Q: What does RPBE give for a single Co adatom on the Ru(0001) surface whose outermost layer is one-quarter W (remark: not checked against measurements; the added element's arrangement is assumed)?
A: The hopping diffusion barrier E_hop along the lowest-barrier direction is 0.250 eV.

Q: What does RPBE give for a single S atom adsorbed on clean NiAl(110) (remark: the same calculation in r2SCAN+rVV10 missed its lab check on barriers)?
A: The hopping diffusion barrier E_hop along the lowest-barrier direction is 0.521 eV.

Task: estimate the HSE06//r²SCAN+rVV10 result for an isolated Au adatom on monolayer WS2 under 1.5% biaxial tensile strain (remark: the same calculation in r2SCAN+rVV10 missed its lab check on barriers).
Answer: hopping diffusion barrier E_hop along the lowest-barrier direction 0.088 eV

Q: What does RPBE give for a single Hf adatom on bare Ti-terminated TiN(111) (remark: the same calculation in r2SCAN+rVV10 missed its lab check on barriers; the program warned about an electronic state; the slab's magnetism may be an artefact)?
A: The hopping diffusion barrier E_hop along the lowest-barrier direction is 0.147 eV.

Q: What does PBEsol give for a single Al atom adsorbed on Rh(100) (remark: the same calculation in r2SCAN+rVV10 missed its lab check on barriers)?
A: The hopping diffusion barrier E_hop along the lowest-barrier direction is 1.006 eV and the activation energy for adatom exchange with a surface atom is 1.448 eV.

Q: What does PBEsol give for a single Cu adatom on monolayer WSe2 under 3% of biaxial tension (remark: the same calculation in r2SCAN+rVV10 missed its lab check on barriers)?
A: The hopping diffusion barrier E_hop along the lowest-barrier direction is 0.311 eV.

Q: What does rev-vdW-DF2 give for a single Ti adatom on bare ZrN(100) (remark: the same calculation in r2SCAN+rVV10 missed its lab check on barriers; the program warned about an electronic state)?
A: The hopping diffusion barrier E_hop along the lowest-barrier direction is 0.879 eV.

Task: estimate the PBEsol result for a single Si atom adsorbed on Au(100) (remark: the same calculation in r2SCAN+rVV10 missed its lab check on barriers).
Answer: hopping diffusion barrier E_hop along the lowest-barrier direction 1.142 eV

Task: estimate the r²SCAN+rVV10 result for Ga on 1L 1T-SnS2 (one adsorbed atom) (remark: this method missed its lab check on barriers; may depend on the cell and k-mesh).
Answer: hopping diffusion barrier E_hop along the lowest-barrier direction 0.141 eV

Q: What does HSE06//r²SCAN+rVV10 give for a single Zr adatom on bare GaN(10-10) (remark: the same calculation in r2SCAN+rVV10 missed its lab check on barriers; the adatom is metastable, as it's lower once it enters or rearranges the surface; assumes that the spin changes freely along the path)?
A: The hopping diffusion barrier E_hop along the lowest-barrier direction is 1.284 eV and the second-lowest directional hopping barrier for surface diffusion is 3.584 eV.

Task: estimate the r²SCAN+rVV10 result for an individual yttrium atom on otherwise adsorbate-free W2N(001) with a tetragonal β-Mo2N-type lattice (remark: this method missed its lab check on barriers; the slab's magnetism may be an artefact; the surface is metastable, as it has a lower form).
Answer: hopping diffusion barrier E_hop along the lowest-barrier direction 0.958 eV

Task: estimate the RPBE result for a single Au adatom on Ag(111) under 1.5% of biaxial tension (remark: not checked against measurements).
Answer: hopping diffusion barrier E_hop along the lowest-barrier direction 0.083 eV

Q: What does r²SCAN+rVV10 give for a single Nb adatom on Ni(111) (remark: this method missed its lab check on barriers)?
A: The hopping diffusion barrier E_hop along the lowest-barrier direction is 0.132 eV.

Q: What does PBEsol give for a single Mo adatom on Al(111) with Ta in a quarter of its top layer (remark: not checked against measurements; the added element's arrangement is assumed)?
A: The hopping diffusion barrier E_hop along the lowest-barrier direction is 1.101 eV and the activation energy for adatom exchange with a surface atom is 1.193 eV.

Q: What does r²SCAN+rVV10 give for a single Al adatom on Mo(110) under 1.5% of biaxial tension (remark: not checked against measurements)?
A: The hopping diffusion barrier E_hop along the lowest-barrier direction is 0.500 eV.

Q: What does rev-vdW-DF2 give for a single Hf adatom on bare CoSi2(111), ending in a Si-Co-Si trilayer (remark: the same calculation in r2SCAN+rVV10 missed its lab check on barriers)?
A: The hopping diffusion barrier E_hop along the lowest-barrier direction is 1.494 eV.

Q: What does r²SCAN+rVV10 give for an adsorbed Na monomer on fully H-capped Si(111) (one H per topmost Si) (remark: this method missed its lab check on barriers; may depend on the cell and k-mesh)?
A: The hopping diffusion barrier E_hop along the lowest-barrier direction is 0.169 eV.

Q: What does rev-vdW-DF2 give for a single Sn adatom on monolayer 1T-HfS2 (remark: the same calculation in r2SCAN+rVV10 missed its lab check on barriers)?
A: The hopping diffusion barrier E_hop along the lowest-barrier direction is 0.397 eV.

Q: What does HSE06//r²SCAN+rVV10 give for a single Si adatom on monolayer MoTe2 (remark: the same calculation in r2SCAN+rVV10 missed its lab check on barriers; functionals disagree on its spin)?
A: The hopping diffusion barrier E_hop along the lowest-barrier direction is 0.091 eV.

Task: estimate the r²SCAN+rVV10 result for Pt on 1L 1T-ZrS2 (one adsorbed atom) (remark: this method missed its lab check on barriers).
Answer: hopping diffusion barrier E_hop along the lowest-barrier direction 0.661 eV

Q: What does RPBE give for a single Mn atom adsorbed on Ti(0001) (remark: the same calculation in r2SCAN+rVV10 missed its lab check on barriers; functionals disagree on its spin)?
A: The hopping diffusion barrier E_hop along the lowest-barrier direction is 0.021 eV.

Task: estimate the r²SCAN+rVV10 result for a single Ta atom adsorbed on Pd(111) (remark: this method missed its lab check on barriers; the slab's magnetism may be an artefact).
Answer: hopping diffusion barrier E_hop along the lowest-barrier direction 0.074 eV

Q: What does HSE06//r²SCAN+rVV10 give for an isolated Ag atom on the clean (101) surface of anatase-phase TiO2 (remark: the same calculation in r2SCAN+rVV10 missed its lab check on barriers; the program warned about an electronic state)?
A: The hopping diffusion barrier E_hop along the lowest-barrier direction is 0.319 eV.

Q: What does RPBE give for W/Pt(111) (single adatom, 1.5% biaxial compression) (remark: not checked against measurements)?
A: The hopping diffusion barrier E_hop along the lowest-barrier direction is 0.264 eV and the activation energy for adatom exchange with a surface atom is 0.794 eV.

Q: What does PBEsol give for a single N atom adsorbed on Os(0001) (remark: the same calculation in r2SCAN+rVV10 missed its lab check on barriers)?
A: The hopping diffusion barrier E_hop along the lowest-barrier direction is 1.025 eV.

Q: What does rev-vdW-DF2 give for a single Pd adatom on bare β-Si3N4(0001) (remark: the same calculation in r2SCAN+rVV10 missed its lab check on barriers; the surface is metastable, as it has a lower form)?
A: The hopping diffusion barrier E_hop along the lowest-barrier direction is 2.003 eV.

Q: What does r²SCAN+rVV10 give for a single Ni atom adsorbed on Zn(0001) (remark: this method missed its lab check on barriers; the adatom is partly embedded, or the surface buckles under it)?
A: The hopping diffusion barrier E_hop along the lowest-barrier direction is 0.028 eV and the activation energy for adatom exchange with a surface atom is 0.576 eV.

Q: What does HSE06//r²SCAN+rVV10 give for a single Ag atom adsorbed on clean GaAs(110) (remark: the same calculation in r2SCAN+rVV10 missed its lab check on barriers)?
A: The hopping diffusion barrier E_hop along the lowest-barrier direction is 0.299 eV and the second-lowest directional hopping barrier for surface diffusion is 0.729 eV.

Task: estimate the PBEsol result for In on 1L 1T-PtSe2 (one adsorbed atom) (remark: the same calculation in r2SCAN+rVV10 missed its lab check on barriers).
Answer: hopping diffusion barrier E_hop along the lowest-barrier direction 0.183 eV

Q: What does PBEsol give for W₁ on 1.5% biaxially strained (tensile) graphene (remark: the same calculation in r2SCAN+rVV10 missed its lab check on barriers; assumes that the spin changes freely along the path; functionals disagree on its spin)?
A: The hopping diffusion barrier E_hop along the lowest-barrier direction is 0.397 eV.

Q: What does PBEsol give for a single Au adatom on Ir(111) under 3% of biaxial tension (remark: not checked against measurements)?
A: The hopping diffusion barrier E_hop along the lowest-barrier direction is 0.192 eV.

Task: estimate the r²SCAN+rVV10 result for an isolated zinc adatom on a two-layer pseudomorphic zinc film on the (100) surface of copper (remark: not checked against measurements; a lower route may have been missed; the adatom is metastable, as it's lower once it enters or rearranges the surface; it may sink or react before it hops; the adatom is partly embedded, or the surface buckles under it; probably depends on the cell's size; the added element's arrangement is assumed).
Answer: hopping diffusion barrier E_hop along the lowest-barrier direction 0.218 eV and second-lowest directional hopping barrier for surface diffusion 0.337 eV